Q: What does r2SCAN ΔSCF on HSE06 geometries give for an O atom (bonded to 4 Ga at 1.97 to 2.14 Å; 0.2 Å from the defect's centre; 1.6 Å into the GaN from the interface at the Ga face (0001) of GaN) at an N vacancy (charge +3; 1.5 Å into the GaN from the interface at the Ga face (0001) of GaN) in a stack of Al$_2$O$_3$/GaN(0001) stack (remark: atoms' shifts narrowly missed their lab check; one small model of the interface; the glass has partly ordered; includes a wider rearrangement of the stack; atoms move off their sites; includes this model's interface dipole)?
A: The O 1s binding energy shift relative to the average inside the defect-free amorphous Al$_2$O$_3$ is 0.98 eV.

Q: What does PBEsol ΔSCF on HSE06 geometries give for an O atom (bonded to 4 Al at 1.81 to 2.04 Å; 4.4 Å from the defect's centre; 4.1 Å into the amorphous Al2O3 from the interface) at an O vacancy (charge +2; 3.1 Å into the amorphous Al2O3 from the interface) in a stack of amorphous HfO2 on amorphous Al2O3 (remark: atoms' shifts narrowly missed their lab check; one small model of the interface; atoms move off their sites; the defect has rebonded away from its first site)?
A: The O 1s core-level shift (CLS) referenced to the same atom in the defect-free cell is 1.25 eV, the O 1s ΔBE, initial-state part (with defect minus without, same atom) is 1.43 eV and the screening part of the defect-induced O 1s core-level shift (same atom, with vs. without the defect) is -0.18 eV.

Task: estimate the PBEsol ΔSCF on HSE06 geometries result for an O atom (bonded to 2 Hf at 1.89 to 2.01 Å with an angle of 116°; 2.7 Å from the defect's centre; 0.3 Å into the monoclinic HfO2 from the interface) at interstitial H (charge -1; 0.4 Å into the monoclinic HfO2 from the interface) in a stack of interface model of monoclinic HfO$_2$(001) on a-SiO$_2$ (remark: atoms' shifts narrowly missed their lab check; one small model of the interface).
Answer: O 1s core-level shift (CLS) referenced to the same atom in the defect-free cell -0.45 eV, O 1s ΔBE, initial-state part (with defect minus without, same atom) -0.44 eV and screening part of the defect-induced O 1s core-level shift (same atom, with vs. without the defect) -0.01 eV

Task: estimate the HSE06 ΔSCF on r2SCAN geometries result for an O atom (neighbours Ga at 1.86 Å (which has 4 O), In at 2.24 Å (5 O), In at 2.26 Å (7 O), In at 2.32 Å (5 O)) in amorphous In-Ga-Zn oxide (In:Ga:Zn = 3:2:1) (defect-free, quenched sample 6) (remark: not checked against measurements; a learned potential made the glass).
Answer: oxygen 1s core-level binding energy minus its mean value in the film without defects -0.01 eV

Task: estimate the PBEsol ΔSCF on HSE06 geometries result for an O atom (bonded to 3 Si at 1.73 to 1.96 Å; 0.4 Å from the defect's centre; 1.1 Å into the 4H-SiC from the interface) at a C vacancy (charge 0; 0.8 Å into the 4H-SiC from the interface) in a stack of SiO$_2$ film on (11$\bar{2}$0)-oriented 4H-SiC (remark: atoms' shifts narrowly missed their lab check; one small model of the interface; atoms move off their sites; includes this model's interface dipole).
Answer: O 1s binding energy shift relative to the average inside the defect-free amorphous SiO$_2$ 0.15 eV, initial-state (IS) core-level shift ΔE$_{IS}$ of O 1s, with the mean binding energy inside the defect-free amorphous SiO$_2$ taken as zero 1.45 eV and core-hole relaxation contribution to the O 1s chemical shift vs. the defect-free a-SiO$_2$ interior average -1.30 eV

Task: estimate the PBEsol ΔSCF on HSE06 geometries result for an O atom (bonded to 3 Al at 1.73 to 1.90 Å; 2.2 Å from the defect's centre; 2.4 Å into the amorphous Al2O3 from the interface) at an O vacancy (charge 0; 1.9 Å into the amorphous Al2O3 from the interface) in a stack of amorphous Al2O3 on bixbyite In2O3(001) (remark: atoms' shifts narrowly missed their lab check; one small model of the interface; includes this model's interface dipole).
Answer: core-level O 1s binding-energy shift (relative to the mean line inside the bixbyite In2O3 without the defect) 0.84 eV, initial-state part of the O 1s shift (relative to the mean line inside the bixbyite In2O3 without the defect) -0.34 eV and final-state (screening) part of the O 1s shift (relative to the mean line inside the bixbyite In2O3 without the defect) 1.18 eV

Task: estimate the HSE06 ΔSCF result for an O atom (bonded to 3 Al at 1.78 to 1.85 Å; 3.2 Å from the defect's centre; 2.7 Å into the amorphous Al2O3 from the interface at the Si face (0001) of 4H-SiC) at an O vacancy (charge +2; 2.9 Å into the amorphous Al2O3 from the interface at the Si face (0001) of 4H-SiC) in a stack of Al$_2$O$_3$ film on (0001)-oriented 4H-SiC (remark: atoms' shifts narrowly missed their lab check; one small model of the interface; includes a wider rearrangement of the stack; atoms move off their sites).
Answer: O 1s binding energy shift relative to the average inside the defect-free amorphous Al$_2$O$_3$ -0.24 eV

Q: What does r2SCAN ΔSCF give for an O atom (neighbours Ga at 1.85 Å (which has 4 O), Zn at 1.86 Å (3 O), Zn at 1.92 Å (4 O); 3.38 Å from the defect) at an O vacancy holding one H (charge +1; as H on metal; the missing O was bonded to 2 In and 1 Zn; nearest metals In at 2.1 Å, Zn at 2.5 Å, Zn at 2.6 Å, In at 2.7 Å and Zn at 3.2 Å) in amorphous mixed oxide of indium, gallium and zinc in the atomic proportions 2:1:2 (remark: not checked against measurements; a learned potential made the glass; without the cell's charged background, about 0.2 eV higher per unit of positive charge)?
A: The oxygen 1s core-level binding energy minus its mean value in the film without defects is -0.13 eV.

Q: What does LAK ΔSCF on r2SCAN geometries give for a hydroxyl's O at interstitial H (charge +1) in amorphous mixed oxide of indium, gallium and zinc in the atomic proportions 3:1:1 (remark: a learned potential made the glass; without the cell's charged background, about 0.2 eV higher per unit of positive charge; some sites aren't minima in HSE06; some sites include a lasting rearrangement of the glass)?
A: The mean shift in O 1s core-electron binding energy (ΔCEBE) across 32 sites, measured from the oxygen average in the defect-free film is 1.65 eV, the XPS binding-energy shift of O 1s from the oxygen average in the defect-free film (lowest value among 32 sites) is 0.75 eV, the O 1s binding energy minus its mean over O atoms in the defect-free film, highest of 32 sites is 2.19 eV, the ΔE$_B$(O 1s) averaged over the 5 sites with a first coordination shell of 2 In and 1 Zn, measured from the mean O value in the film without defects is 1.67 eV and the mean O 1s core-level binding-energy shift over the 13 sites bonded to 3 In (relative to the O mean in the defect-free film) is 1.75 eV.

Task: estimate the PBEsol ΔSCF on HSE06 geometries result for an O atom (bonded to 2 Si at 1.59 to 1.72 Å with an angle of 133°; 2.3 Å from the defect's centre; 1.2 Å into the amorphous SiO2 from the interface) at interstitial H (charge -1; 0.1 Å into the Si0.75Ge0.25 from the interface) in a stack of SiO$_2$/Si$_{0.75}$Ge$_{0.25}$(110) strained to Si (remark: atoms' shifts narrowly missed their lab check; one small model of the interface).
Answer: O 1s core-level shift (CLS) referenced to the same atom in the defect-free cell -1.11 eV, O 1s ΔBE, initial-state part (with defect minus without, same atom) -1.10 eV and screening part of the defect-induced O 1s core-level shift (same atom, with vs. without the defect) -0.01 eV

Task: estimate the r2SCAN ΔSCF on HSE06 geometries result for an O atom (bonded to 1 H at 0.97 Å, 1 Si at 1.69 Å and 1 Ga at 1.95 Å; bonded to the added H; 2.9 Å into the amorphous SiO2 from the interface at the N face (000-1) of GaN) at interstitial H (charge +1; 3.4 Å into the amorphous SiO2 from the interface at the N face (000-1) of GaN) in a stack of SiO$_2$/GaN (polar faces) (remark: atoms' shifts narrowly missed their lab check; one small model of the interface).
Answer: O 1s binding energy shift relative to the average inside the defect-free amorphous SiO$_2$ 2.21 eV

Task: estimate the HSE06 ΔSCF on r2SCAN geometries result for an O atom (neighbours Ga at 1.98 Å (which has 5 O), In at 2.03 Å (4 O), In at 2.16 Å (5 O); 2.78 Å from the defect) at an O vacancy (charge +2; the missing O was bonded to 1 In and 2 Ga; nearest metals In at 2.4 Å, Ga at 2.9 Å, In at 3.3 Å, Ga at 3.4 Å and Ga at 3.5 Å) in non-crystalline In-Ga oxide of metal composition In:Ga = 1:1 (remark: not checked against measurements; a learned potential made the glass; includes a lasting rearrangement of the glass; without the cell's charged background, about 0.2 eV higher per unit of positive charge).
Answer: oxygen 1s core-level binding energy minus its mean value in the film without defects 0.05 eV

Q: What does PBEsol ΔSCF on r2SCAN+rVV10 geometries give for a surface O atom (bonded to 2 H and 2 La; donating an H bond to Cl, donating an H bond to O; 0.2 Å above the adsorbate-free surface's top heavy atom) beside intact adsorbed MoO2Cl2 on (0001)-oriented hexagonal La$_2$O$_3$ with a hydroxylated surface carrying 10.0 OH sites per nm² (coverage 0.83 per nm²) (remark: its lab check passed, but had no case like this; one of several forms of this termination; the surface is metastable, as it has a lower form; partly dissociated, with a bond stretched by over 18%; the substrate's O line converged slowly; a bond of the surface opens; a little less sure, as it converged slowly)?
A: The O 1s relative binding energy (substrate line set to zero) is 3.65 eV.

Q: What does HSE06 ΔSCF give for an O atom (bonded to 1 N at 1.31 Å and 2 In at 2.26 to 2.34 Å; bonded to the added N; 1.7 Å into the amorphous In2O3 from the interface) at an O vacancy with 2 N in place of 2 O beside it (charge +5; spin moment 1 μB; 0.7 Å into the amorphous In2O3 from the interface) in a stack of non-crystalline HfO$_2$ layer over a non-crystalline In$_2$O$_3$ underlayer (remark: atoms' shifts narrowly missed their lab check; one small model of the interface; the mean of any spin-split line; includes a wider rearrangement of the stack; an unsure alignment; atoms move off their sites; the defect has rebonded away from its first site)?
A: The O 1s core-level shift (CLS) referenced to the same atom in the defect-free cell is 1.89 eV.

Q: What does LAK ΔSCF on r2SCAN geometries give for an O atom (of a hydroxyl; neighbours Ga at 2.03 Å (which has 5 O), Ga at 2.03 Å (5 O), In at 2.15 Å (6 O); H at 0.971 Å; 0.97 Å from the defect) at an O vacancy holding two H (charge +2; as one H on metal and a hydroxyl; the missing O was bonded to 2 In and 1 Ga; nearest metals Ga at 1.9 Å, In at 2.7 Å, Ga at 3.0 Å, Ga at 3.2 Å and In at 3.4 Å) in non-crystalline In-Ga oxide of metal composition In:Ga = 1:2 (remark: a learned potential made the glass; without the cell's charged background, about 0.2 eV higher per unit of positive charge)?
A: The oxygen 1s core-level binding energy minus its mean value in the film without defects is 1.68 eV.

Q: What does r2SCAN ΔSCF give for an O atom (of a hydroxyl; neighbours Ga at 1.91 Å (which has 4 O), In at 2.23 Å (6 O); H at 0.995 Å; 1.0 Å from the defect) at interstitial H (charge -1; as a hydroxyl; nearest metals Ga at 2.3 Å, In at 2.7 Å, In at 2.8 Å, In at 2.9 Å and In at 3.1 Å) in amorphous In-Ga oxide (In:Ga = 3:1) (remark: a learned potential made the glass; metals trap two of the electrons, and in HSE06 such forms are almost never as stable as charge +1; includes a lasting rearrangement of the glass; without the cell's charged background, about 0.2 eV higher per unit of positive charge)?
A: The oxygen 1s core-level binding energy minus its mean value in the film without defects is 0.61 eV.

Q: What does HSE06 ΔSCF on r2SCAN+rVV10 geometries give for an O atom (in C3H9O4Si; bonded to C and Si; accepting an H bond from O) of the adsorbed product of the step O-SiMe2(OMe)* + O3 → O-SiMe(OMe)(OOOMe)* (earlier: SiMe2(OMe)2 binds at O-H and loses OMe as MeOH) on α-cristobalite SiO$_2$(101) surface with 4.9 single silanol groups per nm² (coverage 0.61 per nm²) (remark: not checked against measurements; the product may have lower forms)?
A: The core-level O 1s binding-energy shift (relative to O bonded to C and Si in gaseous SiMe2(OMe)2) is 0.86 eV.

Task: estimate the HSE06 ΔSCF on r2SCAN geometries result for an O atom (neighbours In at 2.14 Å (which has 6 O), In at 2.17 Å (5 O), In at 2.20 Å (6 O), Zn at 2.38 Å (5 O); 2.68 Å from the defect) at interstitial H (charge -1; as H on metal; nearest metals Zn at 1.7 Å, In at 1.9 Å, Zn at 2.6 Å, In at 3.2 Å and In at 3.3 Å) in amorphous mixed oxide of indium, gallium and zinc in the atomic proportions 5:1:3 (remark: not checked against measurements; a learned potential made the glass; usually not the lowest form at this charge; includes a lasting rearrangement of the glass; without the cell's charged background, about 0.2 eV higher per unit of positive charge).
Answer: oxygen 1s core-level binding energy minus its mean value in the film without defects -0.78 eV

Q: What does PBEsol ΔSCF on r2SCAN geometries give for the vacancy-silicon pair (V$_{\mathrm{Al}}$–Si$_{\mathrm{Al}}$) in rhombohedral lanthanum aluminate (charge -2, atom: O with 1 Al at 1.81 Å and 4 La at 2.40 to 2.71 Å, 2.0 Å from the defect) (remark: such values missed their lab check)?
A: The O 1s core-level shift (CLS) referenced to the ideal bulk crystal is -1.01 eV.

Q: What does r2SCAN ΔSCF on r2SCAN+rVV10 geometries give for an O atom (in C4H13HfN2O; bonded to H and Hf, and to Hf of the surface) of the adsorbed product of the step O-Hf(NMe2)3* + H2O → O-Hf(NMe2)2(OH)* + HNMe2 (earlier: Hf(NMe2)4 binds at O-H and loses NMe2 as HNMe2) on hydroxylated monoclinic HfO$_2$(001) surface (7.6 bridging OH/nm²) (coverage 0.95 per nm²) (remark: not checked against measurements; the product may have lower forms)?
A: The ΔE$_B$(O 1s) relative to O bound to 2 H in H$_2$O(g) is -2.97 eV, the O 1s XPS shift due to initial-state effects, relative to O with 2 bonded H neighbors in H$_2$O vapor is 0.24 eV and the screening term in ΔE$_B$(O 1s) relative to O bound to 2 H in H$_2$O(g) is -3.21 eV.

Task: estimate the LAK ΔSCF on r2SCAN geometries result for an O atom (neighbours Zn at 1.90 Å (which has 3 O), Zn at 1.97 Å (4 O), Zn at 2.02 Å (4 O), Zn at 2.05 Å (4 O); 2.74 Å from the defect) at an O vacancy (charge +2; the missing O was bonded to 1 Ga and 3 Zn; nearest metals Zn at 2.3 Å, Zn at 2.5 Å, Zn at 2.6 Å, Ga at 2.8 Å and Zn at 3.2 Å) in amorphous mixed oxide of indium, gallium and zinc in the atomic proportions 1:3:6 (remark: not checked against measurements; a learned potential made the glass; includes a lasting rearrangement of the glass; without the cell's charged background, about 0.2 eV higher per unit of positive charge).
Answer: oxygen 1s core-level binding energy minus its mean value in the film without defects 0.58 eV

Q: What does PBEsol ΔSCF on HSE06 geometries give for an O atom (bonded to 1 B at 1.35 Å and 1 Si at 1.60 Å with an angle of 151°; bonded to the added B; 4.2 Å into the amorphous SiO2 from the interface) at a Si dangling bond (backed by three O) with B in place of the Si (charge 0; 4.1 Å into the amorphous SiO2 from the interface) in a stack of SiO$_2$/Si(110) (remark: atoms' shifts narrowly missed their lab check; one small model of the interface)?
A: The O 1s binding energy shift relative to the average inside the defect-free amorphous SiO$_2$ is 0.02 eV, the initial-state (IS) core-level shift ΔE$_{IS}$ of O 1s, with the mean binding energy inside the defect-free amorphous SiO$_2$ taken as zero is -0.08 eV and the core-hole relaxation contribution to the O 1s chemical shift vs. the defect-free a-SiO$_2$ interior average is 0.10 eV.

Task: estimate the r2SCAN ΔSCF result for an O atom (neighbours Zn at 1.92 Å (which has 4 O), Zn at 1.97 Å (4 O), In at 2.19 Å (5 O), In at 2.20 Å (6 O); 2.67 Å from the defect) at an O vacancy holding one H (charge +1; as H on metal; the missing O was bonded to 2 In and 2 Zn; nearest metals Zn at 2.0 Å, In at 2.1 Å, In at 2.4 Å, Zn at 2.5 Å and Zn at 3.5 Å) in amorphous mixed oxide of indium, gallium and zinc in the atomic proportions 2:1:3 (remark: not checked against measurements; a learned potential made the glass; without the cell's charged background, about 0.2 eV higher per unit of positive charge).
Answer: oxygen 1s core-level binding energy minus its mean value in the film without defects 0.47 eV

Task: estimate the LAK ΔSCF on r2SCAN geometries result for an O atom (bonded to 3 Al at 1.87 to 1.93 Å and 1 Ti at 2.20 Å; bonded to the added Al; 2.1 Å into the amorphous Al2O3 from the electrode's outer plane) at Al on N's site (2.1 Å into the amorphous Al2O3 from the electrode's outer plane) in a stack of TiN(001)/amorphous Al$_2$O$_3$/TiN(001) with an excess of 5.2 O atoms nm⁻² (remark: atoms' shifts narrowly missed their lab check; one small model of the interface; the stack has a lower, rebuilt form; includes a wider rearrangement of the stack; atoms move off their sites; the shift's zero is unsure by a few tenths of an eV).
Answer: ΔBE(O 1s) vs. the defect-free a-Al$_2$O$_3$ average at 3–5.5 Å from the metal 1.25 eV